According to DFT (r2SCAN), Ca₄MnN₄ (space group Pnma) has a C11 of 81.4 GPa, a C12 of 57.2 GPa, a C13 of 40.9 GPa, a C22 of 166 GPa, a C23 of 45.8 GPa and a C33 of 132 GPa.
According to r²SCAN+rVV10, Ba₂CaAg₂S₄ (space group C2/m) has a C44 of 22.3 GPa, a C55 of 30.6 GPa, a C66 of 26.1 GPa, a C15 of 0.8 GPa, a C25 of -0.8 GPa and a C35 of 1.2 GPa.
At the DFT (r2SCAN) level, Al₂O₃ (space group C2/m) shows a C11 of 210 GPa, a C12 of 124 GPa, a C13 of 75.8 GPa, a C22 of 259 GPa, a C23 of 105 GPa and a C33 of 230 GPa.
According to DFT (r2SCAN), Zr5Ni4Al (space group P4/m) has a C11 of 185 GPa, a C12 of 125 GPa, a C13 of 115 GPa, a C33 of 185 GPa, a C44 of 53.7 GPa and a C66 of 59.2 GPa.
At the r²SCAN+rVV10 level, 3R-NbS2 (space group R3m) shows a C11 of 191 GPa, a C12 of 62.1 GPa, a C13 of 7.8 GPa, a C33 of 47.3 GPa, a C44 of 11.2 GPa and a C14 of 2.6 GPa.
At the r²SCAN+rVV10 level, CsAg₂I₃ (space group Pnma) shows a C44 of 9.7 GPa, a C55 of 7.5 GPa and a C66 of 7.0 GPa.
According to DFT (r2SCAN), Ag2SbAsS4 (space group Imma) has a C11 of 108 GPa, a C12 of 60.6 GPa, a C13 of 55.1 GPa, a C22 of 102 GPa, a C23 of 62.0 GPa and a C33 of 113 GPa.
According to DFT (r2SCAN), Sr₅LaMg₆ (space group Immm) has a C44 of 21.4 GPa, a C55 of 5.2 GPa and a C66 of 20.9 GPa.